Simulation summary

crystal	method	angle of contact [deg]
Au(111)–B-ended NbB2(0001) (aluminium diboride type) interface	r2SCAN+rVV10	35
Au(001)–NiGe(111) (MnP type) interface	r2SCAN+rVV10	58